Computed values

DFT (LDA) gives monoclinic NiPtMnCo2Al5 (Pm, no. 6) (remark: doubtful: it includes the strain energy of another functional's geometry) a formation energy of -0.6 eV per atom.
PBE+D3 predicts that orthorhombic BP2N (Pmm2, no. 25) (remark: doubtful: it includes the strain energy of another functional's geometry) has a formation energy of 0.3 eV per atom.
DFT-r2SCAN gives orthorhombic SnGeS4 (Cmmm, no. 65) (remark: doubtful: it includes the strain energy of another functional's geometry) a formation energy of -0.2 eV per atom.
PET-OMat-S (machine-learned potential) gives Ni3Cu3Sn2 (Pmm2) a formation energy of -0.1 eV per atom.
DFT-PBE predicts that orthorhombic CoCrY2Sm (Pnnm, no. 58) has a formation energy of 0.1 eV per atom.
WC gives monoclinic SnGe3Si2N8 (Pm, no. 6) (remark: doubtful: it includes the strain energy of another functional's geometry) a formation energy of -0.3 eV per atom.
DFT-PBE gives cubic InIrK (F-43m, no. 216) a formation energy of 0.6 eV per atom.
SevenNet-0 (machine-learned potential) predicts that cubic AlSc3N4 (Pm-3m, no. 221) has a formation energy of -1.7 eV per atom.
DFT (LDA) gives rhombohedral MoZrLi2O6 (R-3, no. 148) a formation energy of -2.8 eV per atom.
DFT-PBE predicts that tetragonal CuMg4S5 (I4/mmm, no. 139) has a formation energy of -1.2 eV per atom.
DFT-PBE gives orthorhombic Al4Co6TaHf (Pmm2, no. 25) a formation energy of -0.5 eV per atom.
DFT-r2SCAN predicts that rhombohedral GeSb2S4 (R-3m, no. 166) (remark: doubtful: it includes the strain energy of another functional's geometry) has a formation energy of 0.0 eV per atom.